First-principles data

| Compound | Space group | Case | Method | Remark | Result |
|---|---|---|---|---|---|
| monoclinic hafnia | - | Y dopant on a Hf site paired with a Zr dopant on a Hf site ($\mathrm{Y_{Hf}}$–$\mathrm{Zr_{Hf}}$), charge +1, spin 1, about C1 symmetry, nucleus: Hf with 7 O at 2.06 to 2.18 Å, 2.17 Å from the atom with the most spin | DFT-HSE06 | - | spin-up minus spin-down electron count in the atom's Voronoi cell -0.014 electrons; PAW-sphere s spin population of the atom -0.001 electrons; p-projected spin magnetization within the atom's PAW sphere -0.001 electrons; d-orbital spin population in the atom's PAW sphere -0.014 electrons |
| 4H-SiC | P63mc | S on Si's site, 4H polytype, charge -1, spin 1/2, on the quasi-cubic site of Si, about Cs symmetry, nucleus: Si with 4 C at 1.88 to 1.89 Å, 1.88 Å from the atom with the most spin, mean of 2 alike | DD-PBE0 on HSE06 geometries | - | spin-up minus spin-down electron count in the atom's Voronoi cell 0.017 electrons |
| wurtzite GaN | P63mc | Mg on Ga's site next to Zn on Ga's site, charge 0, spin 1, about Cs symmetry, nucleus: Ga with 4 N at 1.94 to 1.95 Å, 4.91 Å from the atom with the most spin, mean of 2 alike | PBEsol on HSE06 geometries | probably depends on the cell's size; not a gapped ground state in this method | spin-up minus spin-down electron count in the atom's Voronoi cell 0.003 electrons |
| HZO (HfZrO$_4$) | No. 7 | Mn dopant on a Hf site ($\mathrm{Mn_{Hf}}$), polar orthorhombic phase, Hf and Zr in alternate (001) planes, charge -2, spin 5/2, about C1 symmetry, nucleus: Mn with 6 O at 2.09 to 2.34 Å, part of the defect and with the most spin | PBEsol on HSE06 geometries | - | spin-up minus spin-down electron count in the atom's Voronoi cell 4.526 electrons |
| diamond-cubic germanium | No. 227 | N–vacancy pair ($\mathrm{N_{Ge}}$–$\mathrm{Va_{Ge}}$), at the measured lattice, charge -2, spin 1/2, about Cs symmetry, nucleus: Ge with 4 Ge at 2.45 to 2.49 Å, 4.33 Å from the atom with the most spin, mean of 2 alike | DD-PBE0 on HSE06 geometries | probably depends on the cell's size; sensitive to the k-mesh | spin-up minus spin-down electron count in the atom's Voronoi cell 0.034 electrons |
| zincblende gallium(III) phosphide | No. 216 | Si dopant on a Ga site paired with a vacant Ga site ($\mathrm{Si_{Ga}}$–$\mathrm{Va_{Ga}}$), charge 0, spin 1, about Cs symmetry, nucleus: P with 3 Ga at 2.35 Å, with the most spin, mean of 2 alike | DD-PBE0 on HSE06 geometries | - | spin-up minus spin-down electron count in the atom's Voronoi cell 0.546 electrons |
| monoclinic ZrO2 | P21/c | Sc on Zr's site next to Ta on Zr's site, charge -1, spin 1/2, about C1 symmetry, nucleus: Ta with 7 O at 2.02 to 2.24 Å, part of the defect and with the most spin | PBEsol on HSE06 geometries | - | spin-up minus spin-down electron count in the atom's Voronoi cell 0.468 electrons |
| silicon-I | - | substitutional Au atom paired with a substitutional Ge atom ($\mathrm{Au_{Si}}$–$\mathrm{Ge_{Si}}$), charge +1, spin 1, about Cs symmetry, nucleus: Si with 4 Si at 2.34 to 2.36 Å, 3.88 Å from the atom with the most spin, mean of 2 alike | PBEsol on HSE06 geometries | the ground state is unsure | spin-up minus spin-down electron count in the atom's Voronoi cell 0.040 electrons |
| A-type lanthana | - | Mn dopant on a La site ($\mathrm{Mn_{La}}$), charge +2, spin 1, about C3v symmetry, nucleus: La with 7 O at 2.35 to 2.73 Å, 4.03 Å from the atom with the most spin, mean of 6 alike | r²SCAN on HSE06 geometries | - | spin-up minus spin-down electron count in the atom's Voronoi cell 0.001 electrons |
| alpha-aluminum oxide | No. 167 | La dopant on an Al site paired with interstitial Cu ($\mathrm{La_{Al}}$–$\mathrm{Cu_{i}}$), charge 0, spin 1/2, about C1 symmetry, nucleus: La with 9 O at 2.15 to 2.95 Å, part of the defect, 2.78 Å from the atom with the most spin | DFT-HSE06 | this charge is never the stable one | spin-up minus spin-down electron count in the atom's Voronoi cell 0.084 electrons; PAW-sphere s spin population of the atom 0.003 electrons; p-projected spin magnetization within the atom's PAW sphere 0.008 electrons; d-orbital spin population in the atom's PAW sphere 0.029 electrons; f component of the site's PAW-sphere spin magnetisation 0.030 electrons |